{"formula": "ZrHfCaSrO6", "sg": "I-4", "xc": "MACE-MPA-0 (machine-learned potential)", "remark": "doubtful: the cell and its end members may not have kept one structure", "mixing energy relative to SrCaHf2O6 and SrCaZr2O6 in the I-42m structure [meV/atom]": 0.601}